crystal & system & theory & remark & ¹⁷O QCC (C_Q) [MHz] \\
\hline
amorphous InGaZnO$_{4}$ generated with a cooling rate of 3 K/ps & O atom (bonded to 1 In, 1 Ga and 1 Zn; to 2 In, 1 Ga and 1 Zn without the defect; 3.06 Å from the defect) at interstitial H (charge +1; as a hydroxyl; nearest metals Ga at 2.3 Å, In at 2.5 Å, In at 2.8 Å, In at 3.1 Å and Zn at 3.2 Å) & HSE06 on r²SCAN geometries & such values missed their lab check; a learned potential made the glass & 3.91 \\